Computed values

[DFT (PBEsol)] wolframite-type InVO4 (space group P2/c), -3% biaxial strain in the (001) plane: theoretical band gap = 1.6 eV